At the PET-OMat-S (machine-learned potential) level, CoNiAs$_{2}$ (space group Pnnm, orthorhombic) shows a cell volume per atom of 14.0 Å3/atom. According to Stillinger-Weber (force field), CdZnSe$_{2}$ (space group R3m, rhombohedral) has a cell volume per atom of 25.1 Å3/atom. At the DFT (PBEsol) level, CaZn4Cu (space group Cmmm) shows a cell volume per atom of 16.3 Å3/atom. According to r2SCAN meta-GGA, Al3Ga3As4Sb2 (space group Cm) has a cell volume per atom of 24.8 Å3/atom.